Relaxed structures from a DFT study of CHOH adsorbed on Ru(0001) precovered with 2.5 acac per nm²

They can include metastable forms and reference structures, such as a clean host or a free molecule. Learned potentials proposed many of the starting structures, and made any amorphous part.

A slab (C21H30O9Ru100), relaxed in rev-vdW-DF2 with the first 50 atoms held:
160
Lattice="13.5531 0 0 -6.7765 11.7373 0 0 0 25" pbc="T T F"
Ru 0 1.565 6
Ru 2.711 1.565 6
Ru 5.421 1.565 6
Ru 8.132 1.565 6
Ru 10.842 1.565 6
Ru -1.355 3.912 6
Ru 1.355 3.912 6
Ru 4.066 3.912 6
Ru 6.777 3.912 6
Ru 9.487 3.912 6
Ru -2.711 6.26 6
Ru 0 6.26 6
Ru 2.711 6.26 6
Ru 5.421 6.26 6
Ru 8.132 6.26 6
Ru -4.066 8.607 6
Ru -1.355 8.607 6
Ru 1.355 8.607 6
Ru 4.066 8.607 6
Ru 6.776 8.607 6
Ru -5.421 10.955 6
Ru -2.711 10.955 6
Ru 0 10.955 6
Ru 2.711 10.955 6
Ru 5.421 10.955 6
Ru 1.355 0.782 8.138
Ru 4.066 0.782 8.138
Ru 6.777 0.782 8.138
Ru 9.487 0.782 8.138
Ru 12.198 0.782 8.138
Ru 0 3.13 8.138
Ru 2.711 3.13 8.138
Ru 5.421 3.13 8.138
Ru 8.132 3.13 8.138
Ru 10.843 3.13 8.138
Ru -1.355 5.477 8.138
Ru 1.355 5.477 8.138
Ru 4.066 5.477 8.138
Ru 6.777 5.477 8.138
Ru 9.487 5.477 8.138
Ru -2.711 7.825 8.138
Ru 0 7.825 8.138
Ru 2.711 7.825 8.138
Ru 5.421 7.825 8.138
Ru 8.132 7.825 8.138
Ru -4.066 10.172 8.138
Ru -1.355 10.172 8.138
Ru 1.355 10.172 8.138
Ru 4.066 10.172 8.138
Ru 6.777 10.172 8.138
Ru 0.007 1.548 10.254
Ru 2.708 1.56 10.284
Ru 5.423 1.561 10.285
Ru 8.136 1.564 10.287
Ru 10.852 1.571 10.264
Ru -1.348 3.921 10.262
Ru 1.351 3.903 10.268
Ru 4.069 3.914 10.272
Ru 6.782 3.918 10.276
Ru 9.483 3.91 10.274
Ru -2.706 6.263 10.252
Ru -0.009 6.268 10.285
Ru 2.713 6.268 10.272
Ru 5.427 6.251 10.285
Ru 8.132 6.263 10.279
Ru -4.07 8.611 10.278
Ru -1.354 8.596 10.276
Ru 1.347 8.604 10.28
Ru 4.061 8.605 10.283
Ru 6.776 8.6 10.29
Ru -5.41 10.941 10.285
Ru -0.002 10.948 10.283
Ru 5.432 10.939 10.259
Ru -2.707 10.957 10.284
Ru 2.711 10.951 10.258
Ru 9.536 0.804 12.331
Ru 12.177 0.793 12.302
Ru 2.712 3.139 12.336
Ru 5.441 3.136 12.338
Ru 8.177 3.124 12.31
Ru 10.811 3.133 12.315
Ru -0.053 3.158 12.347
Ru 9.536 5.426 12.332
Ru 1.369 5.468 12.339
Ru 4.04 5.473 12.319
Ru -2.708 7.789 12.313
Ru 2.705 7.811 12.306
Ru -1.357 10.14 12.34
Ru -4.056 10.158 12.312
Ru 1.372 10.179 12.338
Ru 4.062 10.189 12.3
Ru 1.334 0.774 12.353
Ru 4.055 0.764 12.391
Ru 6.81 0.779 12.358
Ru -1.309 5.406 12.413
Ru 6.798 5.452 12.416
Ru 5.388 7.819 12.351
Ru 8.157 7.819 12.36
Ru 6.779 10.171 12.357
Ru 0.002 7.81 12.483
C -0.385 4.376 13.983
O 4.125 11.718 13.986
H 7.438 0.918 14.19
H 0.682 0.98 14.221
O 5.458 2.923 14.4
O 2.702 2.986 14.443
O 8.149 7.525 14.411
O 5.297 7.692 14.443
C -0.95 8.523 14.438
O -1.247 9.829 14.364
O 1.614 10.101 14.442
O 6.615 10.16 14.395
C 5.328 1.62 14.499
C 2.789 1.672 14.53
O 0.876 4.963 14.476
H 9.962 5.4 14.452
H -3.024 7.809 14.545
C 4.046 0.97 14.585
C 6.6 5.667 14.622
C 7.912 6.24 14.553
C 5.366 6.409 14.637
H 1.486 4.193 14.677
C 0.42 8.045 14.655
H 3.228 6.129 14.849
C 6.55 0.874 14.931
H -0.979 4.047 14.857
C 1.561 0.937 14.962
H 6.533 4.649 15.011
C 1.464 8.97 15.008
H -2.738 11.69 14.983
C 9.047 5.405 15.103
H 0.489 7.067 15.137
C -2.05 7.712 15.084
H 4.202 4.641 15.177
H -1.787 6.653 15.182
H -5.018 11.631 15.224
H -0.408 11.566 15.194
C 11.038 0.098 15.295
H 8.754 4.364 15.283
C 4.169 5.734 15.264
H 9.973 1.942 15.361
C 6.258 10.304 15.595
H 7.002 1.442 15.763
H 1.105 1.476 15.813
H 3.428 8.591 15.756
H 9.053 0.526 15.903
C 10.043 1.006 15.944
H 9.387 5.876 16.045
C 5.207 11.157 16.043
H -2.249 8.149 16.082
C 2.397 8.666 16.145
H 4.182 5.997 16.341
H 8.065 9.364 16.287
C 7.034 9.525 16.631
H 2.132 7.74 16.67
H 6.576 8.527 16.726
H 2.38 9.512 16.852
H 10.3 1.228 16.987
H 5.135 11.29 17.123
H 7.02 10.014 17.614

A slab (C21H30O9Ru100), relaxed in rev-vdW-DF2 with the first 50 atoms held:
160
Lattice="13.5531 0 0 -6.7765 11.7373 0 0 0 25" pbc="T T F"
Ru 0 1.565 6
Ru 2.711 1.565 6
Ru 5.421 1.565 6
Ru 8.132 1.565 6
Ru 10.842 1.565 6
Ru -1.355 3.912 6
Ru 1.355 3.912 6
Ru 4.066 3.912 6
Ru 6.777 3.912 6
Ru 9.487 3.912 6
Ru -2.711 6.26 6
Ru 0 6.26 6
Ru 2.711 6.26 6
Ru 5.421 6.26 6
Ru 8.132 6.26 6
Ru -4.066 8.607 6
Ru -1.355 8.607 6
Ru 1.355 8.607 6
Ru 4.066 8.607 6
Ru 6.776 8.607 6
Ru -5.421 10.955 6
Ru -2.711 10.955 6
Ru 0 10.955 6
Ru 2.711 10.955 6
Ru 5.421 10.955 6
Ru 1.355 0.782 8.138
Ru 4.066 0.782 8.138
Ru 6.777 0.782 8.138
Ru 9.487 0.782 8.138
Ru 12.198 0.782 8.138
Ru 0 3.13 8.138
Ru 2.711 3.13 8.138
Ru 5.421 3.13 8.138
Ru 8.132 3.13 8.138
Ru 10.843 3.13 8.138
Ru -1.355 5.477 8.138
Ru 1.355 5.477 8.138
Ru 4.066 5.477 8.138
Ru 6.777 5.477 8.138
Ru 9.487 5.477 8.138
Ru -2.711 7.825 8.138
Ru 0 7.825 8.138
Ru 2.711 7.825 8.138
Ru 5.421 7.825 8.138
Ru 8.132 7.825 8.138
Ru -4.066 10.172 8.138
Ru -1.355 10.172 8.138
Ru 1.355 10.172 8.138
Ru 4.066 10.172 8.138
Ru 6.777 10.172 8.138
Ru 0.007 1.548 10.254
Ru 2.708 1.56 10.285
Ru 5.423 1.561 10.285
Ru 8.136 1.565 10.287
Ru 10.852 1.571 10.263
Ru -1.348 3.921 10.262
Ru 1.351 3.903 10.268
Ru 4.069 3.914 10.273
Ru 6.782 3.918 10.276
Ru 9.483 3.91 10.274
Ru -2.706 6.263 10.252
Ru -0.009 6.268 10.286
Ru 2.713 6.268 10.272
Ru 5.427 6.251 10.285
Ru 8.132 6.263 10.279
Ru -4.07 8.612 10.277
Ru -1.355 8.596 10.275
Ru 1.347 8.603 10.28
Ru 4.061 8.605 10.283
Ru 6.776 8.6 10.29
Ru -5.41 10.941 10.284
Ru -0.003 10.948 10.283
Ru 5.432 10.939 10.259
Ru -2.708 10.957 10.284
Ru 2.711 10.951 10.258
Ru 9.537 0.805 12.33
Ru 12.177 0.794 12.302
Ru 2.713 3.138 12.337
Ru 5.441 3.137 12.338
Ru 8.178 3.124 12.31
Ru 10.812 3.133 12.314
Ru -0.052 3.157 12.348
Ru 9.537 5.427 12.334
Ru 1.369 5.468 12.34
Ru 4.04 5.473 12.318
Ru -2.707 7.79 12.312
Ru 2.704 7.811 12.306
Ru -1.357 10.14 12.341
Ru -4.056 10.158 12.312
Ru 1.372 10.179 12.337
Ru 4.062 10.19 12.3
Ru 1.334 0.773 12.351
Ru 4.055 0.764 12.391
Ru 6.81 0.779 12.358
Ru -1.309 5.406 12.414
Ru 6.797 5.453 12.416
Ru 5.387 7.819 12.351
Ru 8.157 7.82 12.359
Ru 6.778 10.172 12.357
Ru 0.002 7.81 12.485
C -0.384 4.376 13.984
O 4.122 11.722 13.984
H 7.448 0.918 14.184
H 0.693 0.984 14.233
O 5.465 2.924 14.4
O 2.706 2.983 14.444
H 9.966 5.408 14.437
O 8.146 7.531 14.411
O 5.293 7.692 14.444
C -0.947 8.522 14.439
O -1.245 9.828 14.364
O 1.615 10.104 14.44
O 6.604 10.162 14.394
C 5.338 1.621 14.498
C 2.799 1.669 14.534
O 0.878 4.963 14.477
C 7.912 6.245 14.549
C 4.057 0.969 14.585
C 6.6 5.67 14.622
C 5.365 6.409 14.639
H -3.02 7.813 14.561
H 1.487 4.192 14.678
C 0.425 8.046 14.654
C 6.56 0.874 14.927
H -0.976 4.048 14.858
H 3.228 6.125 14.854
C 1.572 0.931 14.969
H 6.536 4.652 15.011
C 1.466 8.975 15.007
H -2.726 11.688 14.982
C 9.051 5.412 15.091
H 0.495 7.069 15.138
C -2.043 7.713 15.093
H 4.206 4.638 15.181
H -1.781 6.652 15.188
H -5.005 11.622 15.22
H -0.397 11.566 15.19
C 11.042 0.115 15.291
H 9.985 1.963 15.334
H 8.76 4.37 15.272
C 4.17 5.732 15.268
C 6.252 10.311 15.595
H 7.015 1.442 15.757
H 1.125 1.461 15.83
H 3.426 8.581 15.754
H 9.065 0.561 15.914
C 10.057 1.038 15.934
H 9.396 5.883 16.031
C 5.208 11.173 16.042
H -2.233 8.149 16.094
C 2.398 8.677 16.147
H 4.184 5.994 16.345
H 8.048 9.346 16.276
C 7.026 9.531 16.631
H 2.123 7.763 16.686
H 6.549 8.543 16.748
H 2.396 9.534 16.839
H 10.325 1.278 16.971
H 5.14 11.315 17.122
H 7.032 10.034 17.608

A slab (C21H30O9Ru100), relaxed in rev-vdW-DF2 with the first 50 atoms held:
160
Lattice="13.5531 0 0 -6.7765 11.7373 0 0 0 25" pbc="T T F"
Ru 0 1.565 6
Ru 2.711 1.565 6
Ru 5.421 1.565 6
Ru 8.132 1.565 6
Ru 10.842 1.565 6
Ru -1.355 3.912 6
Ru 1.355 3.912 6
Ru 4.066 3.912 6
Ru 6.777 3.912 6
Ru 9.487 3.912 6
Ru -2.711 6.26 6
Ru 0 6.26 6
Ru 2.711 6.26 6
Ru 5.421 6.26 6
Ru 8.132 6.26 6
Ru -4.066 8.607 6
Ru -1.355 8.607 6
Ru 1.355 8.607 6
Ru 4.066 8.607 6
Ru 6.776 8.607 6
Ru -5.421 10.955 6
Ru -2.711 10.955 6
Ru 0 10.955 6
Ru 2.711 10.955 6
Ru 5.421 10.955 6
Ru 1.355 0.782 8.138
Ru 4.066 0.782 8.138
Ru 6.777 0.782 8.138
Ru 9.487 0.782 8.138
Ru 12.198 0.782 8.138
Ru 0 3.13 8.138
Ru 2.711 3.13 8.138
Ru 5.421 3.13 8.138
Ru 8.132 3.13 8.138
Ru 10.843 3.13 8.138
Ru -1.355 5.477 8.138
Ru 1.355 5.477 8.138
Ru 4.066 5.477 8.138
Ru 6.777 5.477 8.138
Ru 9.487 5.477 8.138
Ru -2.711 7.825 8.138
Ru 0 7.825 8.138
Ru 2.711 7.825 8.138
Ru 5.421 7.825 8.138
Ru 8.132 7.825 8.138
Ru -4.066 10.172 8.138
Ru -1.355 10.172 8.138
Ru 1.355 10.172 8.138
Ru 4.066 10.172 8.138
Ru 6.777 10.172 8.138
Ru 0.004 1.55 10.228
Ru 2.704 1.565 10.273
Ru 5.419 1.563 10.284
Ru 8.13 1.559 10.26
Ru 10.858 1.557 10.257
Ru -1.344 3.917 10.282
Ru 1.353 3.902 10.274
Ru 4.066 3.91 10.281
Ru 6.779 3.916 10.283
Ru 9.493 3.931 10.268
Ru -2.708 6.256 10.264
Ru -0.006 6.267 10.29
Ru 2.713 6.276 10.279
Ru 5.427 6.261 10.282
Ru 8.137 6.265 10.284
Ru -4.065 8.61 10.282
Ru -1.352 8.603 10.28
Ru 1.35 8.61 10.285
Ru 4.066 8.61 10.275
Ru 6.774 8.594 10.272
Ru -5.41 10.944 10.267
Ru 5.415 10.944 10.265
Ru -2.71 10.96 10.284
Ru -0.001 10.951 10.288
Ru 2.716 10.958 10.288
Ru 1.302 0.755 12.313
Ru 9.534 0.803 12.322
Ru 12.239 0.758 12.315
Ru 2.703 3.113 12.347
Ru 5.439 3.134 12.328
Ru 8.159 3.124 12.29
Ru 10.841 3.086 12.307
Ru 1.366 5.476 12.338
Ru 4.045 5.492 12.337
Ru 6.795 5.488 12.339
Ru -2.702 7.787 12.329
Ru 2.715 7.829 12.307
Ru -4.087 10.187 12.311
Ru -1.364 10.157 12.338
Ru 4.09 10.2 12.321
Ru 6.768 10.208 12.308
Ru 4.022 0.771 12.401
Ru 6.794 0.768 12.364
Ru -0.033 3.135 12.371
Ru -1.282 5.417 12.398
Ru 9.51 5.443 12.365
Ru 0.019 7.817 12.45
Ru 5.402 7.861 12.424
Ru 8.141 7.86 12.357
Ru 1.393 10.177 12.358
O 9.556 2.305 13.98
C -0.372 4.388 13.98
H 7.493 0.739 14.111
H 3.968 4.89 14.197
H -3.17 7.777 14.274
O 5.551 2.97 14.38
O 9.435 5.188 14.421
O 6.654 5.695 14.373
C 5.575 6.447 14.428
C -1.064 8.547 14.392
O -1.308 9.861 14.369
C 5.423 1.668 14.465
O 2.764 3.027 14.482
O 0.891 4.97 14.482
O 8.027 8.207 14.483
O 1.593 10.015 14.489
C 4.128 1.028 14.602
C 5.657 7.888 14.634
C 0.279 8.02 14.645
C 2.886 1.74 14.698
H 1.498 4.2 14.691
H -0.99 4.093 14.849
C 6.638 0.897 14.886
C 4.311 5.751 14.862
C -2.222 7.723 14.899
H 4.135 0.013 15.01
H 0.771 1.364 14.971
C 6.912 8.489 15.014
H 3.476 6.43 15.061
H -1.968 6.67 15.066
H 0.303 7.038 15.123
H 4.781 8.331 15.116
C 1.314 8.927 15.075
H 11.226 0.724 15.306
C 9.83 2.321 15.275
H -0.368 11.635 15.269
C 1.739 1.072 15.41
H -4.943 11.718 15.408
H 9.569 0.214 15.611
H 7.19 1.519 15.611
C 9.366 4.78 15.611
C 10.296 1.014 15.832
H 4.551 5.144 15.755
H -2.58 8.194 15.835
H 6.409 10.418 15.768
C 9.679 3.454 16.049
C 6.9 9.498 16.132
H 9.057 6.795 16.304
C 2.041 8.634 16.361
H 3.022 9.128 16.376
H 7.926 9.741 16.435
H 1.757 1.434 16.457
H 2.148 7.553 16.524
C 8.925 5.77 16.665
H 7.848 5.614 16.848
H 10.485 1.069 16.912
H 6.324 9.132 16.995
H 9.802 3.322 17.125
H 1.445 9.032 17.201
H 9.459 5.618 17.615
